compound & space group & case & method & remark & theoretical band gap E$_{g}$ [eV] & observed \\
\hline
V2MoS6 & P-1 & - & HSE & - & 0.00 & - \\
tetragonal β-bismuth trioxide & - & +1% equibiaxial strain in (001) & HSE & - & 2.66 & unstrained Bi2O3 (β, P-421c): band gap = 2.58 eV (indirect) \\
Y4CoRh5Sn4 & Pm & - & HSE & - & 0.00 & - \\
GeSb$_{6}$S$_{10}$ & No. 166 & +3% equibiaxial strain in (0001) & rev-vdW-DF2 & doubtful: the gap is so narrow that the bands may be crossed or inverted & 0.13 & - \\
TiPdNiAl & No. 187 & +2% biaxial (10-10) strain at constant perpendicular cell length & GGA-PBEsol & - & 0.00 & - \\
SnGeSe$_{2}$ & No. 31 & [100] axis strained uniaxially by +0.5% & GW (G0W0 from PBEsol) & - & 0.82 & - \\
Pb$_{3}$CdSe$_{4}$ & No. 123 & +2% equibiaxial strain in (100) & r²SCAN & doubtful: the gap is so narrow that the bands may be crossed or inverted & 0.13 & - \\
Fe2GaC & P-6m2 & -1% biaxial strain in the (10-10) plane & HSE & - & 0.00 & - \\
PtAgCuAl & No. 47 & -0.8% equibiaxial strain in (001) & DFT-LDA & - & 0.00 & - \\
Fr2KAlCl6 & Fm-3m & - & TPSSh & - & 5.75 & - \\
Y$_{3}$Co$_{7}$Pd$_{2}$ & No. 166 & - & HSE & - & 0.00 & - \\
Cu$_{2}$HPSe$_{4}$ & No. 1 & - & LC-ωPBE & - & 5.95 & - \\